When diffusion of the pair of substitutional Cu and a vacancy on Si sites along the coincidence interface of tetragonal WSi2(110) with Ti-terminated TiN(111) (surface cell ratio 4:9, misorientation 0.2°, ε1 = 1.2% and ε2 = 0.4% in TiN) is calculated with r2SCAN (remark: this method missed its lab check; an idealized interface), the defect segregation energy, E_seg, from the WSi2 bulk to the boundary (negative for attraction) is -0.64 eV.